Relaxed structures from a DFT study of atomic N adsorbed on α-cristobalite SiO2(101) with 4.9 Cl per nm²

They can include metastable forms and reference structures, such as a clean host or a free molecule. Learned potentials proposed many of the starting structures, and made any amorphous part.

A slab (Cl8H8NO56Si32, net moment 3 μB), relaxed in r2SCAN+rVV10 with the first 40 atoms held:
105
Lattice="12.8567 0 0 -2.0524 12.6918 0 0 0 26" pbc="T T F"
H 7.08 2.814 5
H 3.353 5.987 5
H -0.375 9.16 5
H 8.755 12.333 5
H 1.73 0.184 5.474
H 10.859 3.357 5.474
H 7.132 6.53 5.474
H 3.405 9.703 5.474
O 5.86 1.102 6.332
O 2.133 4.275 6.332
O 11.262 7.448 6.332
O 7.535 10.621 6.332
Si 6.589 2.542 6.355
Si 2.862 5.715 6.355
Si -0.866 8.888 6.355
Si 8.264 12.061 6.355
Si 2.254 0.294 6.843
O 9.267 0.518 6.773
Si 11.383 3.467 6.843
O 5.539 3.691 6.773
Si 7.656 6.64 6.843
O 1.812 6.864 6.773
Si 3.929 9.813 6.843
O 10.941 10.037 6.773
O 0 2.816 6.898
O 9.129 5.989 6.898
O 5.402 9.162 6.898
O 1.675 12.335 6.898
Si 5.232 0.017 7.345
O 2.383 1.84 7.29
Si 1.505 3.19 7.345
O 11.512 5.013 7.29
Si 10.634 6.363 7.345
O 7.785 8.186 7.29
Si 6.907 9.536 7.345
O 4.058 11.358 7.29
O 7.806 2.577 7.414
O 4.078 5.75 7.414
O 0.351 8.923 7.414
O 9.48 12.096 7.414
Si 9.104 1.718 7.843
Si 5.376 4.892 7.842
Si 1.649 8.064 7.842
Si 10.778 11.238 7.843
O 10.407 2.674 7.865
O 6.68 5.847 7.865
O 2.952 9.02 7.865
O -0.775 12.193 7.865
O 5.264 0.644 8.835
O 1.538 3.823 8.834
O 10.669 6.991 8.834
O 6.94 10.164 8.835
O 8.912 1.111 9.324
O 5.177 4.286 9.322
O 1.45 7.458 9.322
O 10.579 10.637 9.326
Si 4.769 0.389 10.349
Si 1.042 3.559 10.346
Si 10.174 6.736 10.348
O 0.313 2.119 10.372
O 9.438 5.301 10.394
O 5.712 8.474 10.394
Si 6.446 9.909 10.35
O 1.988 11.642 10.393
O 11.046 0.617 10.81
Si 9.572 1.277 10.79
O 3.728 1.543 10.779
O 7.317 3.787 10.792
Si 5.843 4.448 10.786
O -0.001 4.709 10.785
O 3.592 6.96 10.791
Si 2.117 7.618 10.786
O 9.133 7.893 10.773
O -0.137 10.136 10.792
Si -1.612 10.795 10.79
O 5.409 11.067 10.781
O 9.722 2.834 11.186
O 5.994 6.004 11.187
O 2.264 9.174 11.19
O -1.464 12.35 11.2
Si 12.535 0.98 11.318
Si 8.801 4.148 11.319
Si 5.075 7.32 11.318
Si 1.347 10.492 11.319
O 6.02 0.457 11.367
O 2.291 3.623 11.367
O 11.426 6.801 11.364
O 7.698 9.972 11.368
O 8.615 0.524 11.842
Si 3.574 2.762 11.832
O 4.892 3.689 11.839
Si -0.153 5.934 11.832
O 1.169 6.854 11.838
Si 8.978 9.106 11.831
O 10.299 10.028 11.843
Si 5.249 12.285 11.833
Cl 12.496 1.627 13.233
Cl 8.728 4.742 13.25
Cl 5.003 7.919 13.248
Cl 1.275 11.092 13.248
Cl 3.309 2.077 13.708
Cl -0.432 5.261 13.711
Cl 8.706 8.397 13.698
Cl 4.97 11.598 13.707
N 8.447 11.755 13.914

A slab (Cl8H8NO56Si32, net moment 1 μB), relaxed in r2SCAN+rVV10 with the first 40 atoms held:
105
Lattice="12.8567 0 0 -2.0524 12.6918 0 0 0 26" pbc="T T F"
H 7.08 2.814 5
H 3.353 5.987 5
H -0.375 9.16 5
H 8.755 12.333 5
H 1.73 0.184 5.474
H 10.859 3.357 5.474
H 7.132 6.53 5.474
H 3.405 9.703 5.474
O 5.86 1.102 6.332
O 2.133 4.275 6.332
O 11.262 7.448 6.332
O 7.535 10.621 6.332
Si 6.589 2.542 6.355
Si 2.862 5.715 6.355
Si -0.866 8.888 6.355
Si 8.264 12.061 6.355
Si 2.254 0.294 6.843
O 9.267 0.518 6.773
Si 11.383 3.467 6.843
O 5.539 3.691 6.773
Si 7.656 6.64 6.843
O 1.812 6.864 6.773
Si 3.929 9.813 6.843
O 10.941 10.037 6.773
O 0 2.816 6.898
O 9.129 5.989 6.898
O 5.402 9.162 6.898
O 1.675 12.335 6.898
Si 5.232 0.017 7.345
O 2.383 1.84 7.29
Si 1.505 3.19 7.345
O 11.512 5.013 7.29
Si 10.634 6.363 7.345
O 7.785 8.186 7.29
Si 6.907 9.536 7.345
O 4.058 11.358 7.29
O 7.806 2.577 7.414
O 4.078 5.75 7.414
O 0.351 8.923 7.414
O 9.48 12.096 7.414
Si 9.104 1.719 7.843
Si 5.375 4.891 7.844
Si 1.649 8.064 7.843
Si 10.778 11.238 7.842
O 10.407 2.674 7.866
O 6.679 5.847 7.865
O 2.952 9.02 7.865
O -0.775 12.193 7.865
O 5.264 0.643 8.836
O 1.545 3.836 8.824
O 10.663 6.989 8.837
O 6.937 10.162 8.836
O 8.91 1.118 9.326
O 5.177 4.284 9.324
O 1.449 7.458 9.324
O 10.579 10.636 9.325
O 0.326 2.125 10.349
Si 1.046 3.568 10.334
Si 4.769 0.385 10.35
O 9.441 5.294 10.397
Si 10.173 6.732 10.352
O 5.72 8.464 10.397
Si 6.446 9.903 10.351
O 1.99 11.637 10.395
O 11.048 0.621 10.809
Si 9.572 1.275 10.792
O 3.724 1.536 10.78
O 7.317 3.783 10.795
Si 5.841 4.439 10.791
O -0.002 4.716 10.764
O 3.591 6.957 10.792
Si 2.114 7.613 10.789
O 9.132 7.885 10.788
O -0.135 10.129 10.79
Si -1.608 10.792 10.788
O 5.403 11.056 10.784
O 9.719 2.829 11.208
O 5.988 5.995 11.197
O 2.264 9.169 11.195
O -1.457 12.347 11.195
Si 12.547 0.986 11.293
O 2.3 3.638 11.348
Si 8.799 4.146 11.325
Si 5.074 7.314 11.321
Si 1.348 10.486 11.319
O 6.022 0.452 11.367
O 11.425 6.798 11.369
O 7.7 9.975 11.365
O 8.621 0.509 11.841
Si 3.564 2.76 11.827
O 4.894 3.671 11.844
Si -0.154 5.924 11.829
O 1.166 6.848 11.842
Si 8.979 9.109 11.834
O 10.301 10.029 11.841
Si 5.249 12.278 11.832
N -0.266 1.659 12.913
Cl 4.999 7.918 13.249
Cl 1.271 11.089 13.248
Cl 8.719 4.755 13.251
Cl 3.249 2.075 13.696
Cl -0.433 5.212 13.692
Cl 8.701 8.436 13.714
Cl 4.976 11.597 13.71
Cl 11.859 0.662 14.021

A slab (Cl8H8NO56Si32, net moment 3 μB), relaxed in r2SCAN+rVV10 with the first 40 atoms held:
105
Lattice="12.8567 0 0 -2.0524 12.6918 0 0 0 26" pbc="T T F"
H 7.08 2.814 5
H 3.353 5.987 5
H -0.375 9.16 5
H 8.755 12.333 5
H 1.73 0.184 5.474
H 10.859 3.357 5.474
H 7.132 6.53 5.474
H 3.405 9.703 5.474
O 5.86 1.102 6.332
O 2.133 4.275 6.332
O 11.262 7.448 6.332
O 7.535 10.621 6.332
Si 6.589 2.542 6.355
Si 2.862 5.715 6.355
Si -0.866 8.888 6.355
Si 8.264 12.061 6.355
Si 2.254 0.294 6.843
O 9.267 0.518 6.773
Si 11.383 3.467 6.843
O 5.539 3.691 6.773
Si 7.656 6.64 6.843
O 1.812 6.864 6.773
Si 3.929 9.813 6.843
O 10.941 10.037 6.773
O 0 2.816 6.898
O 9.129 5.989 6.898
O 5.402 9.162 6.898
O 1.675 12.335 6.898
Si 5.232 0.017 7.345
O 2.383 1.84 7.29
Si 1.505 3.19 7.345
O 11.512 5.013 7.29
Si 10.634 6.363 7.345
O 7.785 8.186 7.29
Si 6.907 9.536 7.345
O 4.058 11.358 7.29
O 7.806 2.577 7.414
O 4.078 5.75 7.414
O 0.351 8.923 7.414
O 9.48 12.096 7.414
Si 9.104 1.718 7.843
Si 5.376 4.891 7.842
Si 1.649 8.065 7.842
Si 10.778 11.237 7.842
O 10.407 2.674 7.866
O 6.68 5.847 7.865
O 2.953 9.02 7.865
O -0.775 12.193 7.865
O 5.266 0.646 8.835
O 1.537 3.819 8.835
O 10.667 6.991 8.835
O 6.941 10.165 8.835
O 8.906 1.112 9.323
O 5.178 4.285 9.322
O 1.453 7.462 9.324
O 10.581 10.632 9.323
Si 4.775 0.387 10.349
Si 1.046 3.559 10.349
Si 10.176 6.734 10.35
Si 6.451 9.908 10.35
O 0.318 2.119 10.389
O 9.446 5.296 10.393
O 5.724 8.468 10.393
O 1.996 11.639 10.389
O 11.049 0.612 10.789
Si 9.575 1.271 10.786
O 3.731 1.538 10.784
O 7.322 3.785 10.789
Si 5.847 4.444 10.785
O 0 4.707 10.785
O 3.597 6.963 10.79
Si 2.121 7.618 10.787
O 9.134 7.886 10.784
O -0.132 10.133 10.788
Si -1.607 10.79 10.786
O 5.408 11.059 10.783
O 9.723 2.828 11.189
O 5.996 6 11.189
O 2.265 9.173 11.2
O -1.459 12.346 11.19
Si 12.533 0.971 11.317
Si 8.805 4.144 11.317
Si 5.081 7.318 11.318
Si 1.351 10.492 11.318
O 6.028 0.455 11.365
O 2.299 3.627 11.364
O 11.43 6.801 11.365
O 7.705 9.977 11.364
O 8.627 0.51 11.841
Si 3.578 2.761 11.833
O 4.899 3.682 11.84
Si -0.15 5.931 11.832
O 1.174 6.847 11.835
Si 8.982 9.108 11.833
O 10.304 10.028 11.841
Si 5.253 12.28 11.833
Cl 12.459 1.577 13.244
Cl 8.731 4.746 13.246
Cl 5.01 7.92 13.247
Cl 1.272 11.111 13.242
Cl 3.301 2.083 13.71
Cl -0.425 5.256 13.71
Cl 8.704 8.427 13.709
Cl 4.974 11.597 13.708
N 1.823 8.004 14.651
